First-principles data

## interstitial Li inside the layer in free-standing monolayer 2H-WSe2
HSE06 results
remark: a further charge may be stable
largest stable q (signed): 0.00 e
lower end of the range of stable charges: -1 e

## monoclinic HfO2 (P21/c, No. 14), F_i
r2SCAN with HSE06 band edges results
remark: a lower state may be missing; the guest may have taken a host atom's site
upper limit of the stable charge-state range: 1 e

## paratellurite (TeO2), H_O
HSE06 results
remark: this method missed its lab check
upper limit of the stable charge-state range: 1 e
lowest stable net charge: -1 e

## hexagonal BN, Mo_i
HSE06 results
remark: a lower state may be missing; this method missed its lab check
upper limit of the stable charge-state range: 2 e